Simulation summary

With EAM (force field), we obtain for tetragonal Ta2CuAl5 intermetallic (P4/mmm) a mean atomic volume of 16.1 Å3/atom.

With MACE-MPA-0 (machine-learned potential), we obtain for HfZr2VN4 (P4mm) a mean atomic volume of 11.5 Å3/atom.

With GGA-PBEsol, we obtain for AuBiF4 (Cmmm) a mean atomic volume of 19.4 Å3/atom.

Calculations on orthorhombic W2MoO9 (tungsten molybdenum oxide) (Cmmm) with GGA-PBEsol yield a mean atomic volume of 15.1 Å3/atom.